First-principles data

[r²SCAN+rVV10] Ti3CTe3 [P21/m]: mean interband ε2 from 800 to 2500 nm = 19
[r2SCAN] Zr₂RhZn₂In₆ [P4/mmm]: mean interband ε2 from 800 to 2500 nm = 24
[r2SCAN] Zr₆ZnO [P-1]: mean interband ε2 from 800 to 2500 nm = 40
[r2SCAN] CuAg12In3 [P4/mmm]: mean interband ε2 from 800 to 2500 nm = 31
[r2SCAN] BaPd3Ge [Imma]: mean interband ε2 from 800 to 2500 nm = 18
[r2SCAN] La₂MgIr₄Sn₃ [P-4m2]: mean interband ε2 from 800 to 2500 nm = 27
[r2SCAN] Sc₂Pt₉In [P4/mmm]: mean interband ε2 from 800 to 2500 nm = 33
[r2SCAN] HfPt₉In₂ [P4/mmm]: mean interband ε2 from 800 to 2500 nm = 30
[r2SCAN] ScNiSn₂ [Cmcm]: mean interband ε2 from 800 to 2500 nm = 26
[r2SCAN] RhAu₄Zn₅ [P4/mmm]: mean interband ε2 from 800 to 2500 nm = 45
[r2SCAN] LiPd₆Bi [P4/mmm]: mean interband ε2 from 800 to 2500 nm = 45
[r2SCAN] Y₃Ir₂AuIn₃ [P-62m]: mean interband ε2 from 800 to 2500 nm = 28
[r2SCAN] Sc₂Ti₂N₃ [C2/m]: mean interband ε2 from 800 to 2500 nm = 28
[r2SCAN] MgGaAlGe [R3m]: mean interband ε2 from 800 to 2500 nm = 5.6
[r2SCAN] Mg₃TiRh₄ [R-3m]: mean interband ε2 from 800 to 2500 nm = 28
[r2SCAN] Sc2Pt4InAl [P-3m1]: mean interband ε2 from 800 to 2500 nm = 33